First-principles data

| Crystal | Symmetry | System | Method | Remark | Result |
|---|---|---|---|---|---|
| orthorhombic MgVO₃ | Cmcm, orthorhombic | Se on the O site (2-fold site), 1 in 18 | GGA-PBEsol | - | net spin magnetisation per cell 6 μB; maximum local spin moment 0.978 μB |
| trigonal Ga₃BN₃P | P3m1, trigonal | (11-20) face, 4.8 Å film | WC | - | conduction band minimum below the vacuum level 4.19 eV |
| ZrNiGe | Pnma | (100) surface, 13.0 Å film | GAM | doubtful: it includes the strain energy of another functional's geometry | surface energy 2.38 J/m² |
| cubic Co₂GaGe | Fm-3m, cubic | neutral Ge monovacancy, 32-atom cell | PBEsol+DMFT | - | maximum PM-phase persistent d-shell moment 0.310 μB; largest instantaneous d-electron local moment 1.386 μB |
| orthorhombic Mo₄Ni₃ | Cmmm, orthorhombic | - | HISS | doubtful: the cells may be in different spin or electronic states, so their differences needn't come from the stated change | DOS within ~0.4 eV of EF 0.629 states/eV per atom |
| orthorhombic Cr₅Fe₃ | Cmmm, orthorhombic | (0 1 0) face, 5.9 Å film | r2SCAN+rVV10 | doubtful: the reference from which the result counts may be unsound | surface energy 2.72 J/m² |
| rhombohedral La₄O | R-3m, rhombohedral | Ba on the La site (12-fold site), 1 in 28 | r²SCAN | - | DOS within ~0.4 eV of EF 1.071 states/eV per atom |
| monoclinic HfTiNi₂ | P2₁/m, monoclinic | - | MACE-MPA-0 (machine-learned potential) | - | formation energy -0.45 eV/atom |
| TiPd4 | I4/m | (001) surface, 3.8 Å film | LDA | doubtful: it includes the strain energy of another functional's geometry | surface energy 2.24 J/m² |
| tetragonal In₂AlPSb₂ | I-4m2, tetragonal | (1 0 0) face, 8.8 Å film | r²SCAN | - | ionization potential (IP) 4.92 eV |
| monoclinic Ga₂Al₃N₅ | C2/m, monoclinic | - | r2SCAN+D3(BJ)-ATM | - | formation energy -0.98 eV/atom |
| tetragonal RuSn₂ | I4/mcm, tetragonal | - | TM | - | DOS within ~0.4 eV of EF 0.675 states/eV per atom |
| tetragonal Tl₂HgSnTe₄ | I-42m, tetragonal | - | vdW-DF3-opt1 | - | formation energy -0.21 eV/atom |
| tetragonal K₃H₂F | I4/mmm, tetragonal | - | mBEEF | - | calculated largest gap near EF 4.785 eV; calculated highest occupied to lowest unoccupied eigenvalue gap 4.785 eV |
| tetragonal FeCo₄Al₃ | P4/mmm, tetragonal | - | r²SCAN | - | C13 132.6 GPa; C33 295.2 GPa; C44 158.6 GPa; maximum local spin moment 3.047 μB; Poisson's ratio (Hill) 0.225; polycrystalline P-wave velocity 7.312 km/s |
| orthorhombic Sc₄SbTe₃ | Pmm2, orthorhombic | - | r²SCAN | - | lattice parameter a 4.192 Å; length of lattice vector b 6.801 Å; unit cell dimension c 7.260 Å; ρ 5.491 g cm⁻³; mean nearest-neighbour (NN) spacing 2.937 Å; avg. distance from Sb to its 6 NNs 2.920 Å |
| tetragonal TlIO₄ | I4₁/a, tetragonal | neutral Tl monovacancy, 24-atom cell | r²SCAN | - | calculated largest gap near EF 2.426 eV; calculated highest occupied to lowest unoccupied eigenvalue gap 0.000 eV |
| orthorhombic BaIn₂Te₄ | Cccm, orthorhombic | I on the Te site (site 1 of 2), 1 in 16 | HSE06 | - | calculated largest gap near EF 1.504 eV; calculated highest occupied to lowest unoccupied eigenvalue gap 0.000 eV |
| orthorhombic CaAu₂Al | Pnma, orthorhombic | (1 0 0) face, 7.5 Å film | LDA | doubtful: it includes the strain energy of another functional's geometry | surface energy 1.53 J/m² |
| monoclinic Co₁₄AgRh | Cm, monoclinic | - | r²SCAN | - | volume 11.4 Å3/atom |
| orthorhombic CaRu₂Ga₃ | Cmcm, orthorhombic | (1 1 0) face, 18.1 Å film | mTASK | - | calculated energy band gap 0.00 eV |
| tetragonal Ta₈Au | I4/mmm, tetragonal | (1 1 0) face, 20.4 Å film | rMS-RPBEl | - | E_vac − EF 4.65 eV |
| GaN | - | (110) film, about 8 Å thick, with In for the outermost Ga | LDA | doubtful | E_vac − EF 3.98 eV |
| monoclinic Ge₄Si₉C | Cm, monoclinic | neutral Si-on-Ge antisite defect (next to 4 Si), 28-atom cell | GFN1-xTB (tight binding) | - | DOS within ~0.4 eV of EF 0.087 states/eV per atom |
| monoclinic AuZn₅ | P2₁/m, monoclinic | (1 0 0) face, 7.7 Å film | r²SCAN | - | calculated energy band gap 0.00 eV |
| InGa6Sb7 | P1 | neutral Sb vacancy (site 2 of 7), 28-atom cell, from the pure elements | mBEEF | doubtful: it includes the strain energy of another functional's geometry | E_f 2.62 eV |
| tetragonal Si₄C | I4₁/amd, tetragonal | - | MACE-MPA-0 (machine-learned potential) | doubtful: it relaxed to a cell whose proportions differ from the given one's by over 8% | volume 15.4 Å3/atom |
| Mg2MnCdS2Te2 | Cm | - | HSE06 | - | ρ 3.952 g cm⁻³; mean nearest-neighbour (NN) spacing 2.554 Å; lattice parameter a 13.97 Å; length of lattice vector b 8.661 Å; unit cell dimension c 10.20 Å; angle β between the conventional lattice vectors a and c 133.2 degrees |
| tetragonal Ti₃Zn₂Ga | P4/mmm, tetragonal | (1 1 0) face, 5.9 Å film | SevenNet-l3i5 (machine-learned potential) | - | surface energy 1.36 J/m² |
| orthorhombic Cu₃BiS₄ | Pmn2₁, orthorhombic | - | HSE06 | doubtful: it includes the strain energy of another functional's geometry | formation energy -0.20 eV/atom |
| Ag2AlTe3 | Cc | - | HISS | - | calculated energy band gap 0.00 eV |
| tetragonal VCuAl | P4/nmm, tetragonal | Zr on the vanadium site, 1 in 8 | GGA-PBEsol | - | substitutional energy 1.09 eV |